First-principles data

DFT (r2SCAN) run on Sc4Rh3Sn in P4/mmm finished: bulk modulus = 125 GPa
RPBE run on La3Ge2Si in Cmcm, #63, (010)-oriented surface finished: DFT-RPBE adsorption energy E_ad of molecularly adsorbed N2 = -0.42 eV